Calculated properties

Formula	System	Functional	Remark	Result
amorphous HfO2 with 6.7 OH per nm²	reaction C2H6ClOSi* + H* → C2H7ClOSi at a full inhibitor layer of dichlorodimethylsilane (bound by SiMe2Cl2 + H* → SiC2H6Cl* + HCl; 3.3 per nm²), 1.19 nm² cell	transition-state theory on ωB97M-V//r2SCAN+rVV10	r2SCAN+rVV10 missed its lab check on layers' densities and losses; one patch of a glass that a learned potential made; the saddle may be that of another motion	forward Arrhenius activation energy at 250 °C 0.81 eV; log10 of the forward rate constant in s⁻¹ at 250 °C 6.1; log10 of the backward rate constant (s⁻¹) at 250 °C 11.3
pristine Mo(110)	reaction Ru(tmm)(CO)3 → Ru(tmm)(CO)2* + CO* (Ru(tmm)(CO)3 = tricarbonyl(trimethylenemethane)ruthenium) at a full inhibitor layer of bis(dimethylamino)dimethylsilane (bound by SiMe2(NMe2)2 → SiC6H17N2* + ½ H2; 2.0 per nm²), 1.54 nm² slab cell, gas phase at 10 Pa	transition-state theory on rev-vdW-DF2//r2SCAN+rVV10	not checked against measurements; from a constrained structure, not a true saddle; the inhibitors move aside, over an unknown barrier; the rate leaves out the wait in a deeper state, so may be far too fast; the top may be a constrained point on the way into the layer; with estimated vibrations	common logarithm of the net per-site reaction rate in s⁻¹ at 150 °C, competition from other reactions ignored -0.3; common logarithm of the net per-site reaction rate in s⁻¹ at 250 °C, competition from other reactions ignored -0.7; common logarithm of the net per-site reaction rate in s⁻¹ at 350 °C, competition from other reactions ignored -0.9
bare Rh(111)	bis(ethylcyclopentadienyl)ruthenium adsorbed on a full inhibitor layer of butanethiol (bound by BuSH → C4H9S* + ½ H2; 7.0 per nm²), less one molecule per cell,, 0.99 nm² cell	transition-state theory on optB88-vdW//r2SCAN+rVV10	not checked against measurements; its electronic state is in doubt; r2SCAN+rVV10's magnetism here may be an artefact; the reference layer relaxed to a lower form; with estimated vibrations	Arrhenius activation energy of molecular desorption at 250 °C 0.81 eV; decadic logarithm of the molecular desorption rate constant in s⁻¹ at 150 °C 8.5; decadic logarithm of the molecular desorption rate constant in s⁻¹ at 250 °C 10.4; decadic logarithm of the molecular desorption rate constant in s⁻¹ at 350 °C 11.6
pristine W(110)	reaction MoF6 → MoF5* + F* at a full inhibitor layer of butanethiol (bound by BuSH → C4H9S* + ½ H2; 6.1 per nm²), lateral cell area: 1.48 nm²	r2SCAN+rVV10	not checked against measurements; other bonds change too; the inhibitors move aside, over an unknown barrier	reaction energy before product desorption, relative to the separated reactants -2.03 eV
a-SiO2 (4.1 OH/nm²)	reaction [C6H5O]* + Ru(EtCp)2 → EtCp* + [C6H5O]Ru(EtCp) (Ru(EtCp)2 = bis(ethylcyclopentadienyl)ruthenium) at a full inhibitor layer of phenol (bound by phenol + OH* → C6H5O* + H2O; 4.1 per nm²), 1.45 nm² slab cell, gas phase at 10 Pa	transition-state theory on HSE06-D3(BJ)//r2SCAN+rVV10	not checked against measurements; from a constrained structure, not a true saddle; one patch of a glass that a learned potential made; the final products' energy is unknown; the slab has a lower form; with estimated vibrations	common logarithm of the net per-site reaction rate in s⁻¹ at 150 °C, competition from other reactions ignored -65.7; common logarithm of the net per-site reaction rate in s⁻¹ at 250 °C, competition from other reactions ignored -53.7; common logarithm of the net per-site reaction rate in s⁻¹ at 350 °C, competition from other reactions ignored -45.6
bare cubic TaN(100), distorted	reaction BuSH → SBu* + H* (by S-H scission, with the H going to the surface's N; BuSH = butanethiol), lateral cell area: 1.54 nm²	r2SCAN+rVV10	this method missed its lab check on barriers; a structure isn't fully relaxed; the ideal slab's distortion is peculiar to this cell	barrier height measured from the adsorbed state 0.33 eV; transition-state energy relative to the separated reactants -1.04 eV
clean TiN(100) surface	reaction Mn(EtCp)2 → Mn(EtCp)* + EtCp* (Mn(EtCp)2 = bis(ethylcyclopentadienyl)manganese), lateral cell area: 1.16 nm²	r2SCAN+rVV10	this method missed its lab check on barriers; a higher saddle may lie on the way; a lower path may exist; a structure isn't fully relaxed; crowded by its periodic images; the gas's spin state is unsure	transition-state energy relative to the separated reactants -1.79 eV
amorphous Si3N4 with 4.3 NH2 and 4.3 NH per nm², carrying the product of Ru(PhEt)(Et-chd) → Ru(PhEt)* + Et-chd	reaction Ru(PhEt)* + H2 → RuH(PhEt·H)*, lateral cell area: 1.16 nm²	r2SCAN+rVV10	its edge-sharing tetrahedra may be unusually reactive; one patch of a glass that a learned potential made; the path runs on past a lower product; the precursor's own reaction is doubtful; the reference surface relaxed to a lower form; the slab has a lower form; the surface rearranged as it relaxed	length of the new H-C bond in the product 1.09 Å; length of the new Ru-H bond in the product 1.68 Å
bare Ru(0001)	reaction [C6H5O3P]H* + Ru(EtCp)2 → [C6H5O3P]Ru(EtCp)* + EtCpH (Ru(EtCp)2 = bis(ethylcyclopentadienyl)ruthenium) at a full inhibitor layer of phenylphosphonic acid (bound by PhPO3H2 → PC6H6O3* + ½ H2; 1.9 per nm²), 1.57 nm² cell	rev-vdW-DF2//r2SCAN+rVV10	not checked against measurements	reaction energy before product desorption, relative to the separated reactants -0.33 eV; reaction energy between isolated reactants and isolated products 1.44 eV
disordered RuO2 layer on Ru(0001), with 3.8 OH per nm² (a model of ruthenium's native oxide)	dicarbonyl(cyclopentadienyl)(ethyl)ruthenium adsorbed, 1.57 nm² cell	r2SCAN+rVV10	one patch of a glass that a learned potential made	nearest-neighbour distance from the molecule's O to surface H 2.25 Å; net charge of the adsorbed molecule by Bader charge analysis 0.07 e
hydroxylated ZrO2(-111) in the monoclinic phase, with 4.5 bridging OH/nm²	H2 adsorbed on a full inhibitor layer of ethanol (bound by EtOH + OH* → C2H5O* + H2O; 4.5 per nm²), lateral cell area: 1.33 nm²	transition-state theory on HSE06-D3(BJ)//r2SCAN+rVV10	r2SCAN+rVV10 missed its lab check on layers' densities and losses	decadic logarithm of the molecular desorption rate constant in s⁻¹ at 150 °C 12.9; decadic logarithm of the molecular desorption rate constant in s⁻¹ at 450 °C 13.2
clean NiAl(110) surface	reaction Hf(NEtMe)4 → C12H31HfN4* + H* (by C-H scission; Hf(NEtMe)4 = tetrakis(ethylmethylamido)hafnium), 0.92 nm² slab cell, gas phase at 10 Pa	transition-state theory on rev-vdW-DF2//r2SCAN+rVV10	this method missed its lab check on sticking probabilities; assumes that the H is carried off; crowded by its periodic images; with estimated vibrations	common logarithm of the net per-site reaction rate in s⁻¹ at 150 °C, competition from other reactions ignored 4.1; common logarithm of the net per-site reaction rate in s⁻¹ at 250 °C, competition from other reactions ignored 4.0; common logarithm of the net per-site reaction rate in s⁻¹ at 350 °C, competition from other reactions ignored 3.3; common logarithm of the net per-site reaction rate in s⁻¹ at 450 °C, competition from other reactions ignored 2.2
pristine Cu(111)	bis(cyclopentadienyl)dimethylhafnium adsorbed on a full inhibitor layer of butanethiol (bound by BuSH → C4H9S* + ½ H2; 6.1 per nm²), less one molecule per cell,, lateral cell area: 1.48 nm²	transition-state theory on optB88-vdW//r2SCAN+rVV10	not checked against measurements; with estimated vibrations	Arrhenius activation energy of molecular desorption at 250 °C 0.69 eV; decadic logarithm of the molecular desorption rate constant in s⁻¹ at 150 °C 9.6; decadic logarithm of the molecular desorption rate constant in s⁻¹ at 250 °C 11.2; decadic logarithm of the molecular desorption rate constant in s⁻¹ at 350 °C 12.2
model of the native oxide film on cobalt, wurtzite CoO(0001) with bridging OH at a surface density of 5.7 nm⁻²	reaction O-H* + Mo(NtBu)2(NMe2)2 → O-Mo(NtBu)2(NMe2)* + HNMe2 (Mo(NtBu)2(NMe2)2 = bis(tert-butylimido)bis(dimethylamido)molybdenum), lateral cell area: 1.40 nm²	r2SCAN+rVV10	-	H–N separation at the saddle point for the bond that forms 1.47 Å; Mo–O separation at the saddle point for the bond that forms 2.11 Å; O–H separation at the saddle point for the bond that breaks 1.08 Å; Mo–N separation at the saddle point for the bond that breaks 2.15 Å; lower bound for the imaginary normal-mode frequency of the first-order saddle point 160 cm^-1; ΔZPE‡ relative to the separated reactants 0.03 eV
amorphous WO3 with 4.1 OH per nm² (a model of tungsten's native oxide), carrying the product of O-H* + Mo(MeCp)(CO)2(NO) → O-Mo(CO)2(NO)* + MeCpH	reaction Mo(CO)2(NO)* + H2 → Mo(CO)(NO)(H2)* + CO, 1.46 nm² slab cell, gas phase at 10 Pa	transition-state theory on r2SCAN+rVV10	not checked against measurements; an approximate top, which may be no true saddle; includes a rearrangement of the surface; one patch of a glass that a learned potential made; the precursor's own reaction is doubtful	common logarithm of the net per-site reaction rate in s⁻¹ at 150 °C, competition from other reactions ignored -11.0; common logarithm of the net per-site reaction rate in s⁻¹ at 250 °C, competition from other reactions ignored -8.0; common logarithm of the net per-site reaction rate in s⁻¹ at 350 °C, competition from other reactions ignored -6.1; common logarithm of the net per-site reaction rate in s⁻¹ at 450 °C, competition from other reactions ignored -4.6
a-Al2O3 (7.2 OH/nm²)	MoO2Cl2 adsorbed on a full inhibitor layer of butylsilane (bound by SiH3(nBu) + H* → SiC4H11* + H2; 2.7 per nm²), less one molecule per cell,, lateral cell area: 1.11 nm²	transition-state theory on ωB97M-V//r2SCAN+rVV10	not checked against measurements; one patch of a glass that a learned potential made; the slab has a lower form; with estimated vibrations	Arrhenius activation energy of molecular desorption at 400 °C 0.74 eV; decadic logarithm of the molecular desorption rate constant in s⁻¹ at 250 °C 11.1; decadic logarithm of the molecular desorption rate constant in s⁻¹ at 400 °C 12.7